{"formula": "gas-phase ion-pair formation e⁻ + InMe3(NCMe) → InMe2(NCMe)⁺ + CH3⁻ + e⁻", "case": "NCMe: acetonitrile", "xc": "B2GP-PLYP-D3(BJ)//ωB97X-D3(BJ)", "remark": "not checked against measurements", "0 K thermochemical threshold energy [eV]": 7.55}
{"formula": "dissociative electron attachment to gas-phase AlHF2 yielding F⁻ and AlHF", "xc": "r2SCAN-D4//ωB97X-D3(BJ)", "remark": "not checked against measurements", "0 K thermochemical threshold energy [eV]": 3.34}